compound & case & theory & remark & result \\
\hline
cleavage of hydrogen from surface-bound (CH$_{3}$)$_{3}$CNH$_{2}$, with (CH$_{3}$)$_{3}$CNH and H both staying adsorbed, on TaSi$_{2}$(10$\bar{1}$2) terminated by silicon & - & RPBE//rev-vdW-DF2 & not checked against measurements & reaction energy at infinite separation of the adsorbed species -0.29 eV \\
reaction H2* + Cl* → HCl* + H* on Al-terminated θ-CuAl2(001) & - & r2SCAN+rVV10//rev-vdW-DF2 & not checked against measurements & reaction energy at infinite separation of the adsorbed species 1.39 eV \\
elementary step CH$_{3}$CH$_{2}$C(O)CCHCCHCH* + * → CH$_{3}$CH$_{2}$C(O)CCHC* + C$_{2}$H$_{2}$* on Mo(110) & - & rev-vdW-DF2 & not checked against measurements & reaction energy at infinite separation of the adsorbed species -0.58 eV \\
H loss from cyclo[C(CH$_{2}$CH$_{3}$)CH$_{2}$CH$_{2}$CH$_{2}$CHCH]* to the surface, giving cyclo[C(CH$_{2}$CH$_{3}$)CH$_{2}$CH$_{2}$CHCHCH]* + H*, on Ru(0001) & - & optB88-vdW//rev-vdW-DF2 & not checked against measurements & reaction energy at infinite separation of the adsorbed species -0.16 eV \\
reaction CCHCHCHC* → CHCHCHC* + C* on Si-terminated hexagonal MoSi2(10-11) & - & rev-vdW-DF2 & not checked against measurements & reaction energy at infinite separation of the adsorbed species 0.16 eV \\
NH$_{2}$/OH/NH-terminated amorphous Si$_{2}$N$_{2}$O (1.7, 3.4 and 3.4 groups/nm², respectively) & reaction OH* + aniline → NHPh* + H2O, 1.18 nm² cell & ωB97M-V//r2SCAN+rVV10 & not checked against measurements; its edge-sharing tetrahedra may be unusually reactive; one patch of a glass that a learned potential made; the slab has a lower form & reaction energy with the products still adsorbed, referenced to the separated reactants -0.41 eV; reaction energy to the fully separated products, referenced to the separated reactants 0.07 eV; desorption energy E$_{des}$ of the gas-phase product 0.47 eV \\
organosilicate glass (SiCOH) with two methyl groups to three Si (modelled as Si27C18O45H54) & reaction Si-CH3 + H2 → Si-H + CH4 of one molecule with one Si-CH3 bond, at one 1.84 Å bond picked as typical, with the attacked Si bonded to 3 O and 1 C, and the leaving C to 3 H and 1 Si at angles of 110°, 110° and 111° to the bond & PBE0-D3(BJ) on r2SCAN+rVV10 geometries & the same calculation in r2SCAN+rVV10 missed its lab check on reaction energies; the glass is a bond-switching model & ΔE$_{rxn}$ (vs. free molecule + empty glass, by-product removed to the gas phase, negative = favourable) -0.04 eV \\
loss of one F atom from adsorbed AlF$_{2}$ to the Rh(111) surface, leaving AlF* and F* & - & optB88-vdW//rev-vdW-DF2 & this method puts whole depositions too far uphill & reaction energy at infinite separation of the adsorbed species 1.10 eV \\
CH$_{3}$CCHCCH$_{3}$* dissociation to CH$_{3}$CCHCCH$_{2}$* + H* on the Al$_{3}$Sc(111) surface exposing both Al and Sc & - & r2SCAN+rVV10//rev-vdW-DF2 & not checked against measurements & reaction energy at infinite separation of the adsorbed species 0.46 eV \\
clean (0001) surface of cobalt & reaction MoF6 → MoF5* + F*, 0.84 nm² cell & r2SCAN+rVV10 & not checked against measurements; other bonds change too & energy of the adsorbed products relative to the separated reactants, with surface annealing -2.36 eV \\
cleavage of hydrogen from surface-bound CH$_{2}$, with CH and H both staying adsorbed, on Mo$_{5}$Si$_{3}$(110) terminated by silicon & - & r2SCAN+rVV10//rev-vdW-DF2 & not checked against measurements & reaction energy at infinite separation of the adsorbed species -0.19 eV \\
the reaction CH2CCCCH2* → CH2CCCCH* + H* on Co/Si-terminated CoSi2(110) & - & r2SCAN+rVV10//rev-vdW-DF2 & not checked against measurements & reaction energy at infinite separation of the adsorbed species 0.01 eV \\
a-Si$_{3}$N$_{4}$ with 4.3 NH$_{2}$/nm² and 4.3 NH/nm² & etch step (*N)Si(OH)3 + H2O(g) → *NH + Si(OH)4(g) (H2O breaking the last Si-N back bond; once the site has reacted with 2 H2O), at the Si that starts bonded to O at 1.62, O at 1.64, O at 1.64 and N at 1.75 Å, whose 1.75 Å bond breaks, 1.16 nm² cell & RPBE//r2SCAN+rVV10 & not checked against measurements; its edge-sharing tetrahedra may be unusually reactive; one patch of a glass that a learned potential made; one site of one small amorphous model; the surface is metastable, as it has a lower form & E$_{rxn}$ (non-interacting products minus non-interacting reactants) -0.84 eV; reaction energy before product desorption (relative to isolated reactants) -0.83 eV; desorption energy E$_{des}$ of the volatile product -0.01 eV \\
bare TiN(100) & reaction phenol → C6H5O* + H* (by C-H scission, on the surface's metal atoms), 1.16 nm² cell & r2SCAN+rVV10 & not checked against measurements & energy of the adsorbed products relative to the separated reactants, with surface annealing -0.45 eV \\
SiH$_{4}$* dissociation into SiH$_{3}$* and H* on the Si-terminated C49-TiSi$_{2}$(021) surface (a < c < b) & - & r2SCAN+rVV10//rev-vdW-DF2 & not checked against measurements & reaction energy at infinite separation of the adsorbed species -1.35 eV \\
hydroxylated monoclinic ZrO$_{2}$($\bar{1}$11) with 4.5 bridging OH nm⁻² & reaction Mo(MeCp)(CO)2(NO) → Mo(MeCp)(CO)(NO)* + CO (Mo(MeCp)(CO)2(NO) = dicarbonyl(methylcyclopentadienyl)(nitrosyl)molybdenum), 1.33 nm² cell & ωB97M-V//r2SCAN+rVV10 & not checked against measurements & reaction energy with the products still adsorbed, referenced to the separated reactants -0.86 eV; reaction energy to the fully separated products, referenced to the separated reactants -0.66 eV; desorption energy E$_{des}$ of the gas-phase product 0.20 eV \\
cyclo[CCHCHCHCH]* → cyclo[CCCHCHCH]* + H* on the Si-terminated (110) surface of Mo$_{3}$Si & - & r2SCAN+rVV10//rev-vdW-DF2 & not checked against measurements & reaction energy at infinite separation of the adsorbed species 0.45 eV \\
the reaction RuF2* + H* → RuF* + HF* on Ru/Si-terminated CsCl-type RuSi(110) & - & optB88-vdW//rev-vdW-DF2 & this method puts whole depositions too far uphill & reaction energy at infinite separation of the adsorbed species 0.10 eV \\
bond scission in Mo(NH$_{2}$)F$_{3}$* to give MoF$_{3}$* and NH$_{2}$* on a β-Mo$_{2}$N(001) slab terminated by Mo and N atoms & - & optB88-vdW//rev-vdW-DF2 & this method puts whole depositions too far uphill & reaction energy at infinite separation of the adsorbed species 0.72 eV \\
CH$_{4}$_ad → CH$_{3}$_ad + H_ad on IrSi (011) (Si-terminated, axes b < a < c) & - & r2SCAN+rVV10//rev-vdW-DF2 & not checked against measurements & reaction energy at infinite separation of the adsorbed species -0.71 eV \\
m-HfO$_{2}$($\bar{1}$11) surface with mixed hydroxylation, 2.3 bridging and 2.3 terminal OH per nm² & reaction Mo(CO)6 → Mo(CO)5* + CO (neutral ligand's displacement), 1.31 nm² cell & r2SCAN+rVV10 & not checked against measurements & reaction energy with both reactants and products at infinite separation -0.13 eV; energy of the adsorbed products relative to the separated reactants, before desorption -0.59 eV; desorption energy E$_{des}$ (gaseous product) 0.46 eV \\
bare W(110) & reaction [CH2O]* + HfI4 → I* + [CH2O]HfI3* at a full inhibitor layer of trimethoxy(propyl)silane (bound by Si(nPr)(OMe)3 → SiC5H13O2* + CH2O* + ½ H2; 2.0 per nm²), 1.48 nm² cell & rev-vdW-DF2//r2SCAN+rVV10 & not checked against measurements & reaction energy with the products still adsorbed, referenced to the separated reactants -1.06 eV \\
OH-terminated amorphous TiO$_{2}$ (4.1 OH nm⁻²) & reaction [C4H11O3P]* + Ru(tmm)(CO)3 → [C4H11O3P]Ru(tmm)(CO)2* + CO (Ru(tmm)(CO)3 = tricarbonyl(trimethylenemethane)ruthenium) at a full inhibitor layer of butylphosphonic acid (bound by BuPO3H2 + OH* → PC4H10O3* + H2O; 3.4 per nm²), 1.46 nm² cell & rev-vdW-DF2//r2SCAN+rVV10 & not checked against measurements; one patch of a glass that a learned potential made & reaction energy with the products still adsorbed, referenced to the separated reactants 0.76 eV \\
dried a-SiO$_{2}$ with strained, exposed Si sites and 1.4 free OH/nm² & reaction SiCl4 → SiCl3* + Cl* (opening one of the surface's Si-O bonds), 1.45 nm² cell & rev-vdW-DF2//r2SCAN+rVV10 & not checked against measurements; one patch of a glass that a learned potential made; the slab has a lower form & reaction energy with the products still adsorbed, referenced to the separated reactants -1.23 eV \\
clean (111) surface of copper & reaction [C2H3O2]* + MoCl5 → Cl* + [C2H3O2]MoCl4* at a full inhibitor layer of acetic acid (bound by AcOH → C2H3O2* + ½ H2; 6.7 per nm²), less one molecule per cell,, 1.48 nm² cell & optB88-vdW//r2SCAN+rVV10 & not checked against measurements & reaction energy with the products still adsorbed, referenced to the separated reactants -1.65 eV \\
GaAs(110), with one OH on each top Ga and one H on each top As & etch step *Ga + *AsH2 + HF(g) → *Ga-F + AsH3(g) (HF turning AsH2 into AsH3; once the site has reacted with 1 HF), 1.35 nm² cell & rev-vdW-DF2//r2SCAN+rVV10 & not checked against measurements; a surface atom is also pulled from its site; the surface is metastable, as it has a lower form & energy of the separated products relative to the separated reactants -0.28 eV; ΔE from separated reactants to adsorbed products, prior to desorption 0.13 eV \\
AlClF$_{2}$* ⟶ AlF$_{2}$* + Cl* at the Al-terminated (110) facet of γ-phase TiAl & - & optB88-vdW//rev-vdW-DF2 & this method puts whole depositions too far uphill & reaction energy at infinite separation of the adsorbed species 0.46 eV \\
CH$_{2}$CCCHCHC* dissociation to CHCCCHCHC* + H* on the IrAl(110) surface exposing both Al and Ir & - & r2SCAN+rVV10//rev-vdW-DF2 & not checked against measurements & reaction energy at infinite separation of the adsorbed species 0.00 eV \\
reaction CH$_{3}$N(CH$_{3}$)CH$_{2}$CHN(CH$_{3}$)CH$_{3}$* + O* → CH$_{3}$N(CH$_{3}$)CH$_{2}$CN(CH$_{3}$)CH$_{3}$* + OH* on the Ni(111) surface & - & optB88-vdW//rev-vdW-DF2 & not checked against measurements & reaction energy at infinite separation of the adsorbed species 0.05 eV \\
Si$_{3}$H$_{8}$* dissociation to SiH$_{3}$SiH$_{2}$* and SiH$_{3}$* on the mixed Ni/Si termination of NiSi(010) (b < a < c setting) & - & optB88-vdW//rev-vdW-DF2 & not checked against measurements; an adsorbate has partly split; a pose with a barely broken bond is lower & reaction energy at infinite separation of the adsorbed species -0.55 eV \\
OH-terminated amorphous Al$_{2}$O$_{3}$ (7.2 OH nm⁻²) & reaction [C6H6N]* + MoCp2H2 → H* + [C6H6N]MoH(C5H5)2 (MoCp2H2 = bis(cyclopentadienyl)dihydridomolybdenum) at a full inhibitor layer of aniline (bound by aniline + OH* → C6H6N* + H2O; 4.5 per nm²), less one molecule per cell,, 1.11 nm² cell & r2SCAN+rVV10 & not checked against measurements; one patch of a glass that a learned potential made; the slab has a lower form & reaction energy to the fully separated products, referenced to the separated reactants 1.66 eV \\
amorphous InGaZnO$_{4}$ with a surface OH concentration of 6.9 per nm² & reaction O-H* + O-AlMeCl* → (O)2AlCl* + CH4 (later ligand exchange; following O-H* + AlMe2Cl → O-AlMeCl* + CH4; the grafted Al is bonded to one O and one OH of the surface), 1.16 nm² cell & r2SCAN+rVV10 & not checked against measurements; one patch of a glass that a learned potential made & ΔE$_{rxn}$ (separated products) 0.60 eV; best-site reaction energy, products separated 0.06 eV; energy of reaction to the adsorbed products (desorption not included) 0.38 eV; desorption energy E$_{des}$ (gaseous product) 0.22 eV \\